BeSO4 (I-4)
functional: r2SCAN
phonon cut-off frequency ν_max: 1270 1/cm
maximum ω_LO(Γ): 1270 1/cm
arithmetic mean of the phonon frequencies: 600 1/cm
θ_D (from mean phonon frequency): 1151 K
largest phonon DOS gap: 236 1/cm
zero-point energy correction: 111.6 meV atom⁻¹

BaSrMn2O5 (P4/mmm)
functional: r2SCAN+U
averaged Ba self-IFC: 121 N/m
averaged Sr self-IFC: 146 N/m
averaged Mn self-IFC: 282 N/m
averaged O self-IFC: 154 N/m